1. conversion of MoCl$_2$* and H* into MoCl* and HCl* over the silicon-terminated (10-11) facet of hexagonal MoSi$_2$: harmonic transition-state theory on RPBE//rev-vdW-DF2 (remark: the saddle is only one stage's, and another may be higher; the path may not begin at the reactant's pose; DFT didn't follow the whole path) log10(k$_{rev}$/s⁻¹) at 300 °C, per site at unit coverages 9.0
2. the reaction RhH(PF3)* → Rh(PF3)* + H* on Rh(111): harmonic transition-state theory on optB88-vdW//rev-vdW-DF2 (remark: the same calculation in rev-vdW-DF2 missed its lab check on barriers) log10(k$_{rev}$/s⁻¹) at 300 °C, per site at unit coverages 13.1
3. *Al(CH$_3$O)I → *AlI + *CH$_3$O on the Al-terminated (110) facet of Al$_3$Ta: harmonic transition-state theory on RPBE//rev-vdW-DF2 (remark: the surface itself rearranges; the saddle has no imaginary mode on a rigid slab) log10(k$_{rev}$/s⁻¹) at 300 °C, per site at unit coverages 12.3
4. bond scission of adsorbed MoOCl$_4$ that gives MoCl$_4$* and O* on molybdenum (111): harmonic transition-state theory on optB88-vdW//rev-vdW-DF2 (remark: the same calculation in rev-vdW-DF2 missed its lab check on barriers; it probably has a faster way to split; only an estimate, as no saddle converged; a reactant or product has no intact minimum) log10(k$_{rev}$/s⁻¹) at 300 °C, per site at unit coverages 7.4
5. reaction N(CH3)2* + NH3* → HN(CH3)2* + NH2* on Mo/N-terminated β-Mo2N(001): harmonic transition-state theory on RPBE//rev-vdW-DF2 log10(k$_{rev}$/s⁻¹) at 300 °C, per site at unit coverages 11.4
6. the reaction Ti(N(CH3)2)2Cl2* + Al(CH3)2* → Ti(N(CH3)2)2Cl* + Al(CH3)2Cl* on Al-terminated Al3Ti(110): harmonic transition-state theory on optB88-vdW//rev-vdW-DF2 (remark: the same calculation in rev-vdW-DF2 missed its lab check on barriers; an adsorbate has partly split; further bonds break past the saddle) log10(k$_{rev}$/s⁻¹) at 300 °C, per site at unit coverages 6.9
7. the reaction Al(MeCp)I2* → Al(MeCp)I* + I* on Al/Sc-terminated Al3Sc(111): harmonic transition-state theory on optB88-vdW//rev-vdW-DF2 (remark: the same calculation in rev-vdW-DF2 missed its lab check on barriers; an adsorbate has partly split) log10(k$_{rev}$/s⁻¹) at 300 °C, per site at unit coverages 10.8
8. *NbBr$_4$ → *NbBr$_3$ + *Br on NbSi$_2$(10-12) (Si-terminated): harmonic transition-state theory on r²SCAN+rVV10//rev-vdW-DF2 (remark: the same calculation in rev-vdW-DF2 missed its lab check on barriers; the surface itself rearranges) log10(k$_{rev}$/s⁻¹) at 300 °C, per site at unit coverages 4.3
9. reaction Cu(dmap)2* → Cu(CH3N(CH3)CH2C(CH3)O)(dmap)* + H* on Al-terminated θ-CuAl2(001), dmap: 1-dimethylamino-2-propoxide: harmonic transition-state theory on optB88-vdW//rev-vdW-DF2 (remark: the same calculation in rev-vdW-DF2 missed its lab check on barriers; a bond is so stretched that an adsorbate may be little more than its pieces; the barrier may be too low, as DFT didn't follow the whole path) log10(k$_{rev}$/s⁻¹) at 300 °C, per site at unit coverages 3.3
10. TiCl$_3$(ads) → TiCl$_2$(ads) + Cl(ads) on TiSi$_2$(111) (C54 phase, Si termination, Si precoverage 13.2 nm⁻²), periodic surface cell of 1.36 square nanometres: harmonic transition-state theory on optB88-vdW//rev-vdW-DF2 (remark: the same calculation in rev-vdW-DF2 missed its lab check on clean surfaces' barriers; the surface itself rearranges; an adsorbed state may be short-lived; the search may have missed a lower arrangement of the layer) log10(k$_{rev}$/s⁻¹) at 300 °C, per site at unit coverages 5.0
11. RuI_ads → Ru_ads + I_ads on the (0001) surface of ruthenium: harmonic transition-state theory on RPBE//rev-vdW-DF2 (remark: an earlier saddle may be higher) log10(k$_{rev}$/s⁻¹) at 300 °C, per site at unit coverages 8.0
12. F atom transfer from adsorbed SiF$_3$I to the Si-terminated (112) surface of tetragonal WSi$_2$, leaving SiF$_2$I*: harmonic transition-state theory on RPBE//rev-vdW-DF2 log10(k$_{rev}$/s⁻¹) at 300 °C, per site at unit coverages -7.3, log10 of the reactive sticking probability at 300 °C -15.7
13. reaction CO2* → CO* + O* on Al/Ni-terminated NiAl(110) precovered with 4.3 CO per nm², periodic surface cell of 0.94 square nanometres: harmonic transition-state theory on RPBE//rev-vdW-DF2 (remark: the saddle is mainly another motion than the bond's breaking) log10(k$_{rev}$/s⁻¹) at 300 °C, per site at unit coverages -0.2
14. SiH$_2$I$_2$* → SiHI$_2$* + H* on Co/Si-terminated CoSi(100): harmonic transition-state theory on rev-vdW-DF2 (remark: this method missed its lab check on barriers; it probably has a faster way to split; an earlier saddle may be higher) log10(k$_{rev}$/s⁻¹) at 300 °C, per site at unit coverages 5.5, log10 of the reactive sticking probability at 300 °C 0.0
15. decomposition of adsorbed Ir(C₂H₅)Cl₂ to adsorbed IrCl₂ and adsorbed C₂H₅ on the Ir(111) surface: harmonic transition-state theory on optB88-vdW//rev-vdW-DF2 (remark: the same calculation in rev-vdW-DF2 missed its lab check on barriers; a bond is so stretched that an adsorbate may be little more than its pieces; only an estimate, as no saddle converged) log10(k$_{rev}$/s⁻¹) at 300 °C, per site at unit coverages 6.3
16. reaction Al(iPr-amd)I* → Al(iPr-amd)* + I* on Al/Co-terminated CoAl(110), iPr-amd: N,N'-diisopropylacetamidinate: harmonic transition-state theory on rev-vdW-DF2 (remark: this method missed its lab check on barriers) log10(k$_{rev}$/s⁻¹) at 300 °C, per site at unit coverages 8.4
17. surface reaction RhCl$_2$* → RhCl* + Cl* on the Si-terminated MnP-type RhSi(011) surface (axes b < a < c): harmonic transition-state theory on optB88-vdW//rev-vdW-DF2 (remark: the same calculation in rev-vdW-DF2 missed its lab check on barriers; no saddle was found on the path) log10(k$_{rev}$/s⁻¹) at 300 °C, per site at unit coverages 8.8
18. step CpTiCl3 + AlH(CH$_3$)$_2$ -> CpTiCl2 + AlH(CH$_3$)$_2$Cl (all species adsorbed) on Al-terminated gamma-TiAl(110): harmonic transition-state theory on RPBE//rev-vdW-DF2 (remark: a bond is so stretched that an adsorbate may be little more than its pieces; may include the slab's own magnetism; DFT didn't follow the whole path) log10(k$_{rev}$/s⁻¹) at 300 °C, per site at unit coverages 3.6
19. the reaction AlH2(dmap)* → AlH(dmap)* + H* on Cu(111), dmap: 1-dimethylamino-2-propoxide: harmonic transition-state theory on RPBE//rev-vdW-DF2 log10(k$_{rev}$/s⁻¹) at 300 °C, per site at unit coverages 11.0, log10 of the reactive sticking probability at 300 °C -0.3